Calculated properties

## TiTa2Al2 (space group P4/mbm)
GGA-PBEsol results
remark: without LO-TO splitting
top zone-centre optical mode: 476 cm-1

## tetragonal ordered Ba0.5Ca0.5Y2 (space group P4/mmm, no. 123)
WC results
remark: without LO-TO splitting
top zone-centre optical mode: 171 cm-1